DFT results

NiAs-type BaO [P63/mmc], -2% biaxial strain in the (10-10) plane by vdW-DF2 => softest optical mode frequency at q = 0 (negative if unstable) 79.06 1/cm
HfBaSb2O8 [C2/m] by r2SCAN+D3(BJ) (remark: doubtful) => m_h* (harmonic average over directions) 3.544 m_e
TaV2Mo3 [Cmmm] by GGA-PBEsol (remark: without LO-TO splitting) => top zone-centre optical mode 292 1/cm
2H-zinc sulfide by PBEsol+U => static ε_r 8.3 [experiment: ZnS (cubic, F-43m): static permittivity = 8.2 (single crystal, free (constant stress))]